crystal & symmetry & case & functional & result \\
\hline
Co$_{5}$Pd$_{3}$ & Pm & (100)-plane biaxial strain: +1%, cell clamped out of plane & SevenNet-l3i5 (machine-learned potential) & E(ε) − E(0) 3.393 meV per atom; average in-plane stress (tensile positive) 4.074 GPa \\
molybdenum trioxide & - & ultrathin sheet & PBEsol & ionisation energy 8.47 eV \\